Task: estimate the DD-PBE0 result for tetragonal CdSrCs2Sb2 (P-4m2).
Answer: theoretical E_g (direct) 1.329 eV